Simulation summary

When the point defect Sn_Mn (next to 8 Mn) in Heusler-type Mn3Si (1 in every 24 substituted) is calculated with r2SCAN meta-GGA (remark: doubtful), the DOS within ~0.4 eV of E_F is 0.577 states/eV per atom, the spin polarization near the Fermi level is 97.49 %, the net μ_spin per cell is 5 Bohr magnetons and the maximum local spin moment is 3.247 Bohr magnetons.
We ran HSE06 hybrid DFT on Pb substituting for Nb in β-Nb2C in P-31m (1 in 18) and found that its substitution energy is 4.76 eV.
When the (100) surface of Sr4CaS5 in I4/mmm (6.3 Å film) is calculated with BLYP, the ionization energy is 3.53 eV.
We ran DFT (PBEsol) on a (001) slab of RbSmC2O6 in C2/c, no. 15 (t_film = 13.3 Å) and found that its work function φ is 5.41 eV.